DFT results

r2SCAN gives Mn3Al(1 1 2) [I4/mmm] a surface energy of 1.68 J/m2.

r2SCAN gives the (111) surface of MnNiAs [F-43m] a surface energy of 1.44 J/m2.

r2SCAN gives MnCoB(0 1 0) [Pnma] a surface energy of 2.59 J/m2.

r2SCAN gives LiCrS2(0001) [P63mc] (terminated at a different atomic plane) (remark: may be polar) a surface energy of 1.43 J/m2.

r2SCAN gives BaMgO2(10-12) [P3121] a surface energy of 1.10 J/m2.

r2SCAN gives Nb15Al3Sn2(1 0 2) [P-4m2] a surface energy of 2.13 J/m2.

r2SCAN+U gives manganese metagermanate ilmenite(0001) a surface energy of 0.81 J/m2.

r2SCAN gives Ba3SrTi2Re2O12(2 2 1) [Pn-3m] a surface energy of 1.53 J/m2.

r2SCAN predicts that the (110) surface of Cs3SiTe3 [C2/m] has a surface energy of 0.19 J/m2.

r2SCAN predicts that LiFeSe2(01-11) [P3m1] (remark: may be polar) has a surface energy of 0.30 J/m2.

r2SCAN gives boron carbide(2 0 -1) [Cm] (remark: may be polar) a surface energy of 2.90 J/m2.

r2SCAN gives RbLi(NO3)2(2 1 2) [P-421m] (remark: perhaps lowered by a distortion) a surface energy of 0.07 J/m2.